Ag2In2SiSe6 (Cc) was studied in HSE06+SOC, where its undoped Seebeck coefficient α at 900 K (scattering rate ∝ DOS) equals -780 uV/K.
Within r2SCAN+rVV10, TlGdSe2 (R-3m) (at 300 K) is found to have an a-axis lattice thermal conductivity of 1.8 W m-1 K-1, a lattice thermal conductivity along [010] of 1.8 W m-1 K-1 and a phonon thermal conductivity parallel to c of 1.2 W m-1 K-1. In the lab, it shows a thermal conductivity of 1.3 W/(m K) (lattice part).
pre-perovskite PbTiO3 was studied in r2SCAN, where its u_rms,∥c(Pb, 298 K) equals 0.120 angstrom, its r.m.s. amplitude of thermal vibration of Pb transverse to the c-axis at T = 298 K equals 0.095 angstrom, its u_rms,∥c(Ti, 298 K) equals 0.061 angstrom, its r.m.s. amplitude of thermal vibration of Ti transverse to the c-axis at T = 298 K equals 0.073 angstrom, its u_rms,∥c(O, 298 K) equals 0.093 angstrom and its r.m.s. amplitude of thermal vibration of O transverse to the c-axis at T = 298 K equals 0.093 angstrom.
Within r2SCAN+rVV10, orthorhombic InGaS3 (Cmc21) (at a temperature of 600 K) is found to have a v_median of heat carriers along the axis of smallest κ of 1.6 km s⁻¹ and a median relaxation time of heat-carrying phonons along the lowest-κ direction of 42 ps.
KNO3 (R3m) was studied in r2SCAN (remark: signs depend on the cell's orientation), where its nonlinear optical coefficient d22 equals 1.60 pm/V, its nonlinear optical coefficient d31 equals -0.19 pm/V and its nonlinear optical coefficient d33 equals -0.18 pm/V.
Within r2SCAN+SOC, monoclinic Mg3HfTi2N6 (C2/m) (remark: The undoped crystal's own electrons and holes change the coefficient by 10 μV/K or more up to 10¹⁹ per cm³ at 900 K, and the second set's often at heavier doping and lower temperature too. Those values hang on the gap, and on giving electrons and holes the same relaxation time. r2SCAN usually makes a gap too narrow. HSE06 gives these bands a gap of 1.49 eV) is found to have an intrinsic carrier density at 600 K of 2.3e+16 cm^-3 and an intrinsic carrier density at 900 K of 7.8e+17 cm^-3.
Holes in alpha-SrGe(PO4)2 was studied in r2SCAN+SOC, where its Seebeck coefficient (1e+18 cm⁻³ doping, 600 K) equals 740 uV/K, its Seebeck coefficient (1e+19 cm⁻³ doping, 600 K) equals 542 uV/K, its Seebeck coefficient (1e+20 cm⁻³ doping, 600 K) equals 346 uV/K and its Seebeck coefficient (1e+21 cm⁻³ doping, 600 K) equals 164 uV/K.
Within r2SCAN, cubic MgZnCo4S8 (F-43m) (remark: signs depend on the cell's orientation) is found to have a Pockels coefficient r41 of -0.68 pm/V.
tetragonal ordered Ga0.75Al0.25P (I-42m) was studied in r2SCAN (remark: without LO-TO splitting), where its ω_max(Γ) equals 445 cm⁻¹.
orthorhombic BaTbAgTe3 (Cmcm) (at a temperature of 300 K) was studied in r2SCAN+rVV10, where its median mean free path of heat-carrying phonons equals 22 nm, its median heat-carrier speed equals 1.6 km s⁻¹ and its median τ of heat-carrying phonons equals 14 ps.
Holes in tetragonal AgBSe2 (I-42d) was studied in r2SCAN+SOC, where its Seebeck coefficient (1e+18 cm⁻³ doping, 300 K) equals 566 uV/K, its Seebeck coefficient (1e+19 cm⁻³ doping, 300 K) equals 377 uV/K, its Seebeck coefficient (1e+20 cm⁻³ doping, 300 K) equals 221 uV/K and its Seebeck coefficient (1e+21 cm⁻³ doping, 300 K) equals 100 uV/K.
tetragonal LaVO4 (P4/nbm) (at a temperature of 600 K) was studied in r2SCAN, where its lattice contribution to the thermal conductivity equals 3.4 W m-1 K-1, its isotope-pure lattice thermal conductivity (LTC) equals 3.4 W m-1 K-1, its κL at 100 nm grain size equals 2.9 W m-1 K-1, its phonon thermal diffusivity equals 1.2 mm²/s, its constant-volume volumetric heat capacity ρc_v equals 2.85 MJ/(m³ K) and its heat-capacity-weighted anharmonic linewidth (% of frequency) equals 4.6.
Within r2SCAN+U, TlCrF4 (C2/c) is found to have a highest phonon frequency ω_max of 654 cm⁻¹, a maximum ωLO(Γ) of 642 cm⁻¹, a centroid of the phonon DOS of 259 cm⁻¹, a Debye temperature from the mean lattice vibrational frequency of 498 K, a maximum phonon gap of 0 cm⁻¹ and a ZPVE of 48.2 meV per atom.
Within r2SCAN+SOC, electrons in tetragonal AgMg2AlS4 (I-42m) is found to have a Seebeck coefficient (1e+18 cm⁻³ doping, 300 K) of -324 uV/K, a Seebeck coefficient (1e+19 cm⁻³ doping, 300 K) of -144 uV/K and a Seebeck coefficient (1e+20 cm⁻³ doping, 300 K) of -39 uV/K.
Electrons in NASICON-type NaSn2(PO4)3 (R-3) was studied in HSE06+SOC, where its Seebeck coefficient (1e+18 cm⁻³ doping, 600 K) equals -494 uV/K, its Seebeck coefficient (1e+19 cm⁻³ doping, 600 K) equals -299 uV/K and its Seebeck coefficient (1e+20 cm⁻³ doping, 600 K) equals -124 uV/K.
Electrons in monoclinic LiSrB3S6 (Cc) was studied in r2SCAN+SOC, where its Seebeck coefficient (1e+18 cm⁻³ doping, 300 K) equals -691 uV/K, its Seebeck coefficient (1e+19 cm⁻³ doping, 300 K) equals -493 uV/K, its Seebeck coefficient (1e+20 cm⁻³ doping, 300 K) equals -294 uV/K and its Seebeck coefficient (1e+21 cm⁻³ doping, 300 K) equals -94 uV/K.